Simulation summary

Calculations on Ta2IrAl3 in P63/mmc with r2SCAN-L yield a ΔH$_{f}$ of -0.62 eV/atom.
Calculations on CaH$_{2}$ in P4$_{2}$/mnm, tetragonal with OFR2 yield a ΔH$_{f}$ of -0.51 eV/atom. Measurements on CaH2 (orthorhombic, C29 type, Pnma) find a formation enthalpy of -45.1 kcal/mol, or -0.652 eV/atom.
With mBEEF, we obtain for TaNi$_{7}$ in Fm$\bar{3}$m, cubic a ΔH$_{f}$ of -0.10 eV/atom.
With rVV10, we obtain for C$_{4}$H$_{5}$BrAtN$_{3}$ in P$\bar{1}$, triclinic a ΔH$_{f}$ of -0.14 eV/atom.
With DFT-HSE06, we obtain for LuPt2Al in Fm-3m a ΔH$_{f}$ of -1.18 eV/atom.
With SOGGA, we obtain for Ag$_{12}$NiIn$_{3}$ in P4/mmm, tetragonal a ΔH$_{f}$ of -0.01 eV/atom.
With GAM, we obtain for PbSrCrSnO$_{6}$ in F$\bar{4}$3m, cubic a ΔH$_{f}$ of -1.55 eV/atom.
Calculations on SnGe$_{8}$C in R3m, rhombohedral with DFT (LDA) (remark: doubtful: it includes the strain energy of another functional's geometry) yield a ΔH$_{f}$ of 0.33 eV/atom.
Calculations on K$_{2}$Cu in P6/mmm, hexagonal with r2SCAN+SOC yield a ΔH$_{f}$ of 0.54 eV/atom.
With PET-OMat-S (machine-learned potential), we obtain for TaRuCoAl$_{9}$ in R3, rhombohedral a ΔH$_{f}$ of -0.24 eV/atom.
Calculations on WSTe in P6$_{3}$mc, hexagonal with rev-vdW-DF2 yield a ΔH$_{f}$ of -0.45 eV/atom.
Calculations on LiMgBN$_{2}$ in I$\bar{4}$m2, tetragonal with PET-OMAD-S (machine-learned potential) yield a ΔH$_{f}$ of -0.98 eV/atom.
With DFT-PBEsol, we obtain for Mg$_{3}$WAu$_{12}$ in P4/mmm, tetragonal a ΔH$_{f}$ of -0.13 eV/atom.
Calculations on Ga$_{3}$B$_{3}$As$_{4}$Sb$_{2}$ in P3m1, trigonal with PET-MAD-S 1.6 (machine-learned potential) yield a ΔH$_{f}$ of -0.03 eV/atom.
With rSCAN, we obtain for SnGe4Pb7 in P3m1 (remark: doubtful: it includes the strain energy of another functional's geometry) a ΔH$_{f}$ of 0.26 eV/atom.
Calculations on Cu$_{8}$In$_{2}$Sb in C2/m, monoclinic with SG4 (remark: doubtful: it includes the strain energy of another functional's geometry) yield a ΔH$_{f}$ of 0.08 eV/atom.